Br6 Ca2 Pb4 Se3 (P-3m1); r²SCAN+rVV10 (remark: or more); heaviest principal electron mass: 50 m0; hole effective mass in the heaviest direction: 50 m0